r2SCAN on HSE06 geometries run on 4H-CSi (P63mc), Pt(i), 4H polytype, charge -1, spin 1/2, about C1 symmetry, nucleus: Si with 2 C at 1.81 to 1.85 Å, 1 Pt at 2.13 Å and 2 Si at 2.54 to 2.57 Å, with the most spin (remark: the isotropic part lacks core polarization) finished: Si-29 contact hyperfine constant = -335 MHz, b(²⁹Si) (A∥ = a + 2b) = -42.1 MHz